First-principles data

Formula, Space group, System, Theory, Remark, Defect formation enthalpy ΔH_f [eV]
Cu4RhTa, F-43m, "neutral vacant Rh site, vs. pure elements, 24 atoms/cell", HSE06, doubtful: it includes the strain energy of another functional's geometry, 4.1
Ir5Cr, Amm2, "neutral Cr-on-Ir antisite (site 1 of 5), supercell of 36 atoms, under chromium-rich conditions", mBEEF, doubtful: it includes the strain energy of another functional's geometry, -0.3
ordered TiMnRhGa0.5Al0.5, P-4m2, "neutral vacant Ga site, vs. pure elements, 32 atoms/cell", PBEsol, -, 3.5
InIr2Sc4, R-3m, "neutral vacant In site, vs. pure elements, 49 atoms/cell", SG4, doubtful: it includes the strain energy of another functional's geometry, 1.5
CuPtNb, P-6m2, "neutral vacant Nb site, vs. pure elements, 36 atoms/cell", optPBE-vdW, doubtful: it includes the strain energy of another functional's geometry, 2.8
CuAg8, P-3m1, "neutral vacant Cu site, supercell of 36 atoms, under silver-rich conditions", PET-OMat-S (machine-learned potential), -, 0.8
Zr2WMo3, R-3m, "neutral W-on-Zr antisite, 24-atom cell, from the pure elements", PBEsol, -, 1.7
Hf2Au8Zn, C2/m, "neutral Au-on-Hf antisite, 33-atom cell, from the pure elements", r²SCAN, -, 2.1